Task: estimate the r²SCAN+D3(BJ) result for InAlSc2Se6 [Cm] (remark: doubtful: the cell and its end members may not have kept one structure).
Answer: formation energy referenced to the Cmc21 phases of ScInSe3 and ScAlSe3 8.351 meV atom⁻¹